Calculated properties

Within DFT (r2SCAN), the titanium ruthenium aluminum silicide TiRu4AlSi2 (P4/mmm, No. 123) is found to have a total magnetic moment per atom of 0.00 μB/atom.